r2SCAN gives ScRhIn2 (I4/mmm) a mean Bader charge (Sc) of 1.52 e, a mean Bader charge (Rh) of -1.11 e and a mean Bader charge (In) of -0.20 e.
r2SCAN gives orthorhombic Ir2NiPt (#25) a mean Bader charge (Ni) of 0.35 e, a mean Bader charge (Ir) of -0.03 e and a mean Bader charge (Pt) of -0.29 e.
r2SCAN predicts that orthorhombic BaGa2Si2 (#62) has a mean Bader charge (Ba) of 1.29 e, a mean Bader charge (Ga) of 0.01 e and a mean Bader charge (Si) of -0.66 e.
r2SCAN+U predicts that trigonal CsFeIrO6 (#149) has a mean Bader charge (Cs) of 0.94 e, a mean Bader charge (Fe) of 1.93 e, a mean Bader charge (Ir) of 2.50 e and a mean Bader charge (O) of -0.90 e.
r2SCAN+rVV10 gives Sr2ZnSbP (P21/m) a mean Bader charge (Sr) of 1.44 e, a mean Bader charge (Zn) of 0.15 e, a mean Bader charge (Sb) of -1.36 e and a mean Bader charge (P) of -1.67 e.
r2SCAN+U gives tetragonal CuF4Li2 (#91) a mean Bader charge (Li) of 0.92 e, a mean Bader charge (Cu) of 1.41 e and a mean Bader charge (F) of -0.81 e.
r2SCAN+U predicts that orthorhombic Li2NpO4 (#62) has a mean Bader charge (Li) of 0.90 e, a mean Bader charge (Np) of 2.85 e and a mean Bader charge (O) of -1.16 e.
r2SCAN gives CeVAsO (P4/nmm) a mean Bader charge (Ce) of 2.01 e, a mean Bader charge (V) of 0.81 e, a mean Bader charge (As) of -1.53 e and a mean Bader charge (O) of -1.28 e.
r2SCAN predicts that monoclinic Ca3Ge2Pd4 (#12) has a mean Bader charge (Ca) of 1.40 e, a mean Bader charge (Pd) of -0.90 e and a mean Bader charge (Ge) of -0.31 e.
r2SCAN+U predicts that triclinic Cu2IrO6Zn (#1) has a mean Bader charge (Cu) of 1.25 e, a mean Bader charge (Zn) of 1.38 e, a mean Bader charge (Ir) of 2.22 e and a mean Bader charge (O) of -1.02 e.
r2SCAN predicts that tetragonal AuCuTiZr (#99) has a mean Bader charge (Zr) of 0.77 e, a mean Bader charge (Ti) of 0.96 e, a mean Bader charge (Cu) of -0.52 e and a mean Bader charge (Au) of -1.21 e.
r2SCAN gives orthorhombic In4Ni2Sc5 (#55) a mean Bader charge (Sc) of 1.43 e, a mean Bader charge (Ni) of -1.45 e and a mean Bader charge (In) of -1.06 e.
r2SCAN+rVV10 gives rhombohedral ClHPaSe (#160) a mean Bader charge (Pa) of 2.16 e, a mean Bader charge (H) of -0.56 e, a mean Bader charge (Se) of -0.92 e and a mean Bader charge (Cl) of -0.68 e.
r2SCAN+U gives orthorhombic F15MnNa5Zr2 (#63) a mean Bader charge (Na) of 0.92 e, a mean Bader charge (Mn) of 1.66 e, a mean Bader charge (Zr) of 2.87 e and a mean Bader charge (F) of -0.80 e.
r2SCAN+rVV10 predicts that orthorhombic CsCuSTe2Zr (#63) has a mean Bader charge (Cs) of 0.77 e, a mean Bader charge (Cu) of 0.32 e, a mean Bader charge (Zr) of 1.91 e, a mean Bader charge (Te) of -0.93 e and a mean Bader charge (S) of -1.15 e.
r2SCAN gives Ca4MnN4 (Pnma) a mean Bader charge (Ca) of 1.44 e, a mean Bader charge (Mn) of 0.94 e and a mean Bader charge (N) of -1.68 e.
r2SCAN+rVV10 gives CsCuPaTe4 (P21/m) a mean Bader charge (Cs) of 0.76 e, a mean Bader charge (Cu) of 0.13 e, a mean Bader charge (Pa) of 1.86 e and a mean Bader charge (Te) of -0.69 e.
r2SCAN gives monoclinic CuSr2 (#12) a mean Bader charge (Sr) of 0.85 e and a mean Bader charge (Cu) of -1.71 e.
r2SCAN predicts that monoclinic AsHNa2O4 (#4) has a mean Bader charge (Na) of 0.89 e, a mean Bader charge (H) of 0.64 e, a mean Bader charge (As) of 2.78 e and a mean Bader charge (O) of -1.30 e.
r2SCAN gives hexagonal In3PdSn2Sr3 (#189) a mean Bader charge (Sr) of 1.34 e, a mean Bader charge (Pd) of -1.05 e, a mean Bader charge (In) of -0.15 e and a mean Bader charge (Sn) of -1.25 e.
r2SCAN predicts that orthorhombic CuMgNi14 (#38) has a mean Bader charge (Mg) of 1.59 e, a mean Bader charge (Ni) of -0.10 e and a mean Bader charge (Cu) of -0.21 e.
r2SCAN+rVV10 predicts that Si2H6Se (P43212) has a mean Bader charge (Si) of 2.65 e, a mean Bader charge (H) of -0.68 e and a mean Bader charge (Se) of -1.23 e.
r2SCAN gives rhombohedral AtCsF2 (#166) a mean Bader charge (Cs) of 0.93 e, a mean Bader charge (At) of 0.59 e and a mean Bader charge (F) of -0.76 e.
r2SCAN gives trigonal Hf10Sn7 (#162) a mean Bader charge (Hf) of 1.09 e and a mean Bader charge (Sn) of -1.56 e.